Simulation summary

Q: What does DFT-r2SCAN give for MgAg5 (P-62m, #189)?
A: The electron transport relaxation time τ_tr at 300 K (Drude model, r2SCAN, incl. any SOC correction) is 22.3 fs, the phonon-limited resistivity at 77 K from the Ziman formula (r2SCAN, including any spin-orbit correction) is 0.62 μΩ cm, the unscreened free-carrier plasma energy (r2SCAN meta-GGA, any SOC correction included) is 8.20 eV, the r2SCAN phonon-limited temperature coefficient of resistivity α at 300 K with any correction for spin-orbit coupling is 0.350 % per K, the ratio of the largest to the smallest principal resistivity is 1.13 and the phonon contribution to the resistivity at T = 300 K along the best-conducting axis is 3.01 μΩ cm.